SevenNet-0 (machine-learned potential) predicts that Nb2CN (P4/mmm) has an elastic stiffness c44 of 74.92 GPa, a VRH Poisson's ratio of 0.333, a polycrystalline longitudinal sound velocity of 7.707 km/s, a transverse sound velocity vt of the polycrystalline aggregate of 3.860 km/s and a Debye temperature from elastic constants of 576.4 K.